Calculated properties

At the DFT (r2SCAN) level, Mg5Pd4Au (P4/mmm) shows a shear modulus of 26.6 GPa, a Young's modulus of 73.3 GPa, a Poisson ratio of 0.38, a density of 7.69 g/cm³, a hydrostatic bulk modulus of 101 GPa and a universal anisotropy index of 8.7.
At the r2SCAN+rVV10 level, MoWTeSe3 (P3m1, trigonal) shows a shear modulus of 35.3 GPa, a Young's modulus of 85.2 GPa, a Poisson ratio of 0.21, a density of 8.18 g/cm³, a hydrostatic bulk modulus of 37.9 GPa and a universal anisotropy index of 3.6.
At the DFT (r2SCAN) level, intermetallic NdZn2 (Imma, orthorhombic) shows a shear modulus of 25.6 GPa, a Young's modulus of 66.9 GPa, a Poisson ratio of 0.31, a density of 7.21 g/cm³, a hydrostatic bulk modulus of 56.3 GPa and a universal anisotropy index of 0.81.
According to DFT (r2SCAN), monoclinic InPO4·2H2O has a shear modulus of 29.5 GPa, a Young's modulus of 75.5 GPa, a Poisson ratio of 0.28, a density of 3.30 g/cm³, a hydrostatic bulk modulus of 54.5 GPa and a universal anisotropy index of 0.96. As measured, it has a density of 3.3 g/cm³ (β, monoclinic, calculated from X-ray cell).
At the DFT (r2SCAN) level, the lanthanum cobalt silicide LaCo3Si2 (P6/mmm, hexagonal) shows a shear modulus of 98.2 GPa, a Young's modulus of 246 GPa, a Poisson ratio of 0.25, a density of 7.22 g/cm³, a hydrostatic bulk modulus of 163 GPa and a universal anisotropy index of 0.03.
According to DFT (r2SCAN), the rhodium ruthenium niobium oxide RhRuNbO6 (P-31c, trigonal) has a shear modulus of 96.6 GPa, a Young's modulus of 257 GPa, a Poisson ratio of 0.33, a density of 6.77 g/cm³, a hydrostatic bulk modulus of 248 GPa and a universal anisotropy index of 1.2.
At the r2SCAN+rVV10 level, YAsS4 (P-1, triclinic) shows a shear modulus of 12.8 GPa, a Young's modulus of 32.2 GPa, a Poisson ratio of 0.25, a density of 3.30 g/cm³, a hydrostatic bulk modulus of 18.8 GPa and a universal anisotropy index of 3.0.
According to DFT (r2SCAN), the cesium rhodium fluoride Cs2RhF6 (I4/mmm, tetragonal) has a shear modulus of 7.1 GPa, a Young's modulus of 18.7 GPa, a Poisson ratio of 0.32, a density of 4.38 g/cm³, a hydrostatic bulk modulus of 17.6 GPa and a universal anisotropy index of 0.00.
At the DFT (r2SCAN) level, Zr2Se (P63/mmc) shows a shear modulus of 56.1 GPa, a Young's modulus of 144 GPa, a Poisson ratio of 0.29, a density of 6.60 g/cm³, a hydrostatic bulk modulus of 110 GPa and a universal anisotropy index of 0.72.
At the DFT (r2SCAN) level, Sr3SbO6 (R-3, rhombohedral) shows a shear modulus of 30.5 GPa, a Young's modulus of 82.5 GPa, a Poisson ratio of 0.35, a density of 4.81 g/cm³, a hydrostatic bulk modulus of 91.5 GPa and a universal anisotropy index of 0.20.
According to r2SCAN+rVV10, the strontium bismuth oxide Sr7Bi3O2 (I4/mmm, tetragonal) has a shear modulus of 21.9 GPa, a Young's modulus of 55.7 GPa, a Poisson ratio of 0.27, a density of 5.94 g/cm³, a hydrostatic bulk modulus of 39.1 GPa and a universal anisotropy index of 1.1.
According to DFT (r2SCAN), ZnK2P4O12 (Cc, monoclinic) has a shear modulus of 24.9 GPa, a Young's modulus of 62.2 GPa, a Poisson ratio of 0.25, a density of 2.94 g/cm³, a hydrostatic bulk modulus of 39.4 GPa and a universal anisotropy index of 0.45.